compound & symmetry & system & theory & result \\
\hline
monoclinic La$_2$O$_6$SnSr & P2$_1$/c, No. 14 & Al$_{\mathrm{Sn}}$, 1 out of 4 & r²SCAN+rVV10 & net spin moment of the cell 1 μB; largest spin moment on one atom 0.284 μB \\
monoclinic Al$_4$InN$_2$P$_3$ & Cm, No. 8 & - & PBEsol & volume 17.2 Å³ per atom \\